Calculated properties

Calculations on the (001) surface of CsHf16Si16Sb8Te8 in C2/m with r²SCAN+rVV10 yield an E_surf of 0.2 J/m2. With r²SCAN+rVV10, we obtain for a (001)-oriented PtTe surface in P4/nmm an E_surf of 0.4 J/m2. With r2SCAN, we obtain for Ba₆Hf₄O₁₃ in P4/mmm a bulk modulus K of 107 GPa. Calculations on MgSnN₂ in R3̄m with r²SCAN+rVV10 yield a ρ_calc of 6.38 g/cc, an energy relative to the most stable decomposition products of 38 meV atom⁻¹ and an atomisation energy per atom of 4.24 eV/atom. Calculations on the (210) surface of LiPt2Be in Fm-3m with r2SCAN yield a work function of 4.0 eV. Calculations on RbAlTiO₄ in Pna2₁ with r2SCAN yield a stabilization energy due to electron self-trapping of 1.19 eV, an electron polaron level depth (E_CBM − ε_pol) of 2.56 eV and an E_CBM − E_level for an electron self-trapped on titanium of 2.56 eV. Calculations on a (100)-oriented TlLaCu₆Al₈O₂₄ surface in Pm3̄ with r2SCAN yield an E_surf of 1.6 J/m2. With HSE06, we obtain for La₂NH₃ in Pn3̄m a formation energy of -0.8 eV/atom. With r2SCAN, we obtain for a (001)-oriented Ti₄V₂Ga₂Ge₄C₃ surface in C2 an E_surf of 0.3 J/m2. Calculations on Mg3HgB6O13 in R3m with r2SCAN yield a G of 81 GPa and a tensile modulus of 211 GPa. With HSE06 with spin-orbit coupling, we obtain for BaPdS₂ in Cmcm an E_g,dir − E_g (HSE06+SOC) of 0.00 eV and a SOC-induced band gap narrowing (HSE06) of 0.01 eV. Calculations on V₂O₅·H₂O in P1 with HSE06 yield a calculated minimum direct band gap of 3.27 eV. Calculations on Sr₂MgAlB₃O₉ in P6₃/m with r2SCAN yield a G of 70 GPa and a tensile modulus of 179 GPa. With r2SCAN, we obtain for SrMgCdP₂ in P2₁/c an effective static dielectric constant seen by a point charge of 14.9. With r²SCAN+rVV10, we obtain for LiCu₄Mg₁₀In₅Te₂₀ in I4̄ a ρ_calc of 4.73 g/cc, an energy relative to the most stable decomposition products of 19 meV atom⁻¹ and an atomisation energy per atom of 3.19 eV/atom. With HSE06, we obtain for CsNb₃Sn₅ in P6/mmm a calculated bandgap of 0.0 eV.